As measured, HfSiO4 (amorphous) has a band gap of 6.0 eV. According to HSE06@PBE, HfSiO$_{4}$ (space group F-43m, No. 216) has a calculated band gap of 6.4 eV.

According to SevenNet-0 (machine-learned potential), TaNiSi (space group F-43m, No. 216) (at the lattice parameters of VNiSi) has a lowest optical phonon at the zone centre (negative if imaginary) of 263.9 cm⁻¹.